{"compound": "Sc2AlGaO6", "space_group": "R3", "method": "PBEsol", "a-axis lattice constant [Å]": 5.123, "lattice parameter c [Å]": 13.47}
{"compound": "MgZn7O8", "space_group": "Pm", "method": "PBE", "a-axis lattice constant [Å]": 7.766, "cell length b [Å]": 3.293, "lattice parameter c [Å]": 7.766}
{"compound": "PbSiCTe", "system": "atomically thin sheet", "method": "PBEsol", "a-axis lattice constant [Å]": 3.807, "distance between the outermost atomic planes [Å]": 4.186}
{"compound": "In₂Al₃As₄Sb", "space_group": "Cm", "method": "PBE", "a-axis lattice constant [Å]": 7.332, "cell length b [Å]": 4.236, "lattice parameter c [Å]": 17.64}
{"compound": "HgZnC₂O₆", "space_group": "R3̄", "system": "Li incorporated on the Hg sublattice (LiHg), site fraction 1/4", "method": "PBE", "a-axis lattice constant [Å]": 4.865, "lattice parameter c [Å]": 16.13, "average of the 6 shortest interatomic distances from the doping site [Å]": 2.332, "atomic volume change ΔΩ/Ω_0 [%]": -2.228}
{"compound": "YAlO₃", "space_group": "R3̄c", "measured": "YAlO3 (perovskite, Pnma): density = 5.35 g/cm³ (from unit-cell volume)", "method": "PBEsol", "a-axis lattice constant [Å]": 5.250, "lattice parameter c [Å]": 12.58, "ρ_calc [g/cm^3]": 5.437, "mean nearest-neighbor separation [Å]": 1.954, "shortest interatomic distance [Å]": 1.885}
{"compound": "SbVO₄", "space_group": "I4̄m2", "method": "PBEsol", "a-axis lattice constant [Å]": 3.895, "lattice parameter c [Å]": 9.854}
{"compound": "BaHgPb", "space_group": "C2/m", "system": "Sr incorporated on the Ba sublattice (SrBa), Sr doping level: 12.5%", "method": "PBEsol", "a-axis lattice constant [Å]": 11.98, "cell length b [Å]": 5.224, "lattice parameter c [Å]": 8.373, "average of the 16 shortest interatomic distances from the doping site [Å]": 3.820, "atomic volume change ΔΩ/Ω_0 [%]": -0.879}
{"compound": "K₆Si₂O₇", "space_group": "P2₁/c", "system": "N incorporated on the O sublattice (NO) (site 3 of 4), site fraction 1/14", "method": "r2SCAN", "a-axis lattice constant [Å]": 6.496, "cell length b [Å]": 8.888, "lattice parameter c [Å]": 10.85, "mean distance between the dopant and the closest atom [Å]": 1.730, "atomic volume change ΔΩ/Ω_0 [%]": 1.040}
{"compound": "villiaumite (NaF)", "system": "S incorporated on the F sublattice (SF), site fraction 1/16", "method": "PBEsol", "a-axis lattice constant [Å]": 4.726, "average of the 6 shortest interatomic distances from the doping site [Å]": 2.568, "atomic volume change ΔΩ/Ω_0 [%]": 6.534}
{"compound": "Si₂CGe", "space_group": "Pmn2₁", "method": "PBEsol", "a-axis lattice constant [Å]": 3.383, "cell length b [Å]": 7.171, "lattice parameter c [Å]": 4.875}
{"compound": "rock-salt PbSe", "space_group": "Fm-3m", "measured": "a = 6.125 Å (cubic), density = 8.1 g/cm³ (300 K)", "method": "r2SCAN", "a-axis lattice constant [Å]": 6.181, "ρ_calc [g/cm^3]": 8.049, "mean nearest-neighbor separation [Å]": 3.091, "average nearest-neighbor distance around Pb (CN = 6) [Å]": 3.091}
{"compound": "Cd₂Zn₂SeTe₃", "space_group": "R3m", "method": "PBE", "a-axis lattice constant [Å]": 4.447, "lattice parameter c [Å]": 43.72, "ρ_calc [g/cm^3]": 5.438, "mean nearest-neighbor separation [Å]": 2.681, "shortest interatomic distance [Å]": 2.670}
{"compound": "LiLaSb2", "space_group": "P4/nmm", "system": "Ca substituting for La, 1 in 8", "method": "PBEsol", "a-axis lattice constant [Å]": 4.342, "lattice parameter c [Å]": 10.82, "average of the 12 shortest interatomic distances from the doping site [Å]": 3.390, "atomic volume change ΔΩ/Ω_0 [%]": -0.665}
{"compound": "Ta₃Mo₃N₄", "space_group": "P4mm", "method": "r2SCAN", "a-axis lattice constant [Å]": 3.028, "lattice parameter c [Å]": 12.63}
{"compound": "NbW₂MoS₈", "space_group": "P6̄m2", "system": "Sb incorporated on the S sublattice (SbS) (site 4 of 4), Sb doping level: 12.5%", "method": "r2SCAN+D3(BJ)", "a-axis lattice constant [Å]": 3.181, "lattice parameter c [Å]": 25.76, "average of the 3 shortest interatomic distances from the doping site [Å]": 2.990, "atomic volume change ΔΩ/Ω_0 [%]": 3.137}
{"compound": "moissanite-6H (SiC)", "system": "Bi incorporated on the Si sublattice (BiSi) (site 3 of 3), site fraction 1/24", "method": "PBE", "a-axis lattice constant [Å]": 3.130, "lattice parameter c [Å]": 15.34, "average of the 4 shortest interatomic distances from the doping site [Å]": 2.157, "atomic volume change ΔΩ/Ω_0 [%]": 2.664}
{"compound": "HfPdSi", "space_group": "Pnma", "system": "Ta incorporated on the Hf sublattice (TaHf), Ta doping level: 12.5%", "method": "PBE", "a-axis lattice constant [Å]": 6.571, "cell length b [Å]": 3.878, "lattice parameter c [Å]": 7.586, "average of the 15 shortest interatomic distances from the doping site [Å]": 3.027, "atomic volume change ΔΩ/Ω_0 [%]": -0.918}
{"compound": "Pb₃ZrTi₂O₉", "space_group": "Pm", "method": "PBEsol", "a-axis lattice constant [Å]": 5.785, "cell length b [Å]": 3.967, "lattice parameter c [Å]": 8.937}
{"compound": "Ge2BiSb3Te8", "space_group": "P1", "system": "B substituting for Ge (site 2 of 2), 1 in 4", "method": "PBE", "a-axis lattice constant [Å]": 4.406, "cell length b [Å]": 7.497, "lattice parameter c [Å]": 13.92, "average of the 6 shortest interatomic distances from the doping site [Å]": 3.067, "atomic volume change ΔΩ/Ω_0 [%]": 2.532}
{"compound": "ZrTiS₂Se₂", "space_group": "P3m1", "method": "PBE+D3(BJ)", "a-axis lattice constant [Å]": 3.563, "lattice parameter c [Å]": 11.59}
{"compound": "WReO₆", "space_group": "P4/mbm", "system": "Ta incorporated on the W sublattice (TaW), site fraction 1/4", "method": "PBEsol", "a-axis lattice constant [Å]": 5.341, "lattice parameter c [Å]": 7.607, "average of the 6 shortest interatomic distances from the doping site [Å]": 1.958, "atomic volume change ΔΩ/Ω_0 [%]": 0.594}
{"compound": "face-centered cubic Mg", "method": "r2SCAN", "a-axis lattice constant [Å]": 4.483}
{"compound": "A15 Mo₃Al", "system": "Ag incorporated on the Al sublattice (AgAl), site fraction 1/8", "method": "PBE", "a-axis lattice constant [Å]": 4.981, "average of the 12 shortest interatomic distances from the doping site [Å]": 2.812, "atomic volume change ΔΩ/Ω_0 [%]": 0.625}